Formula; Symmetry; Functional; Energy of formation [eV per atom]; experiment
silver bismuth sulfide; C2; r2SCAN+D4; -0.33; AgBiS2 (phase not stated): formation enthalpy -118.6 kJ/mol (298 K, EMF)
MnAsO4; C2/c; r2SCAN+U; -1.68; -